Computed values

The reaction H(g) + Cl* → HCl(g) (abstraction by a radical) at a surface Si atom on Si(001)-(2×1):Cl at an in-plane strain of −1.5% (2.29 nm² surface cell) was studied in HSE06-D3(BJ)//r2SCAN+rVV10 with a CCSD(T) cluster correction (remark: r2SCAN+rVV10 missed its lab check on barriers), where its activation barrier relative to the adsorbed state equals 0.52 eV, its apparent barrier referenced to separated reactants equals 0.51 eV, its ΔE‡_rev (adsorbed products) equals 1.09 eV and its ΔE‡_overall, largest rise from any state to a subsequent one, desorption step included equals 0.52 eV.
The reaction Ru(CO)3(tmm·H)* + H2 → RuH(CO)3* + tmm·H2 on amorphous SiO2 with 4.1 OH per nm², carrying the product of O-H* + Ru(tmm)(CO)3 → O-Ru(CO)3(tmm·H)* (1.45 nm² cell) was studied in ωB97M-V//r2SCAN+rVV10 (remark: not checked against measurements; one patch of a glass that a learned potential made; the slab has a lower form), where its activation energy from the adsorbed state equals 1.23 eV, its transition-state energy referenced to the reactants at infinite separation equals 1.12 eV, its E(adsorbed products) − E(separated reactants) equals 0.26 eV, its overall energy change of reaction from isolated reactants to isolated products equals 0.77 eV, its overall reaction energy, separated reactants to separated products (annealed surface) equals 0.23 eV and its ΔE<sub>des</sub> (gaseous product) equals 0.51 eV.